Calculated properties

When LaNi2PtB in Imma is calculated with DFT-r2SCAN, the platinum 5d occupation number per atom is 8.8, the occupied Pt 5d band centre relative to EF is -3.94 eV, the boron 2p occupation number per atom is 2.7 and the occupied B 2p band centre relative to EF is -4.37 eV.
We ran DFT-r2SCAN on SrReO2N in Pmma and found that its rhenium 5d occupation number per atom is 4.7, its occupied Re 5d band centre relative to EF is -5.06 eV, its oxygen 2p occupation number per atom is 5.1, its occupied O 2p band centre relative to EF is -5.13 eV, its nitrogen 2p occupation number per atom is 4.1 and its occupied N 2p band centre relative to EF is -5.42 eV.